DFT results

formula & symmetry & case & theory & remark & surface energy γ [J m-2] \\
\hline
(100)-oriented Y₂Zn₂Al surface & #127 & 13.8-Å-thick slab & HSE12 & doubtful: it includes the strain energy of another functional's geometry & 1.24 \\
(110)-oriented CaY₂Au₃ surface & #123 & 10.1-Å-thick slab & PET-OMat-S (machine-learned potential) & - & 0.76 \\
(101̄1)-oriented Ni₂Se₃ surface & #167 & 10.0-Å-thick slab & HISS & doubtful: it includes the strain energy of another functional's geometry & 0.51 \\
(110)-oriented MoPt₂Cu surface & #123 & 5.8-Å-thick slab & DFT-HSE06 & doubtful: it includes the strain energy of another functional's geometry & 2.46 \\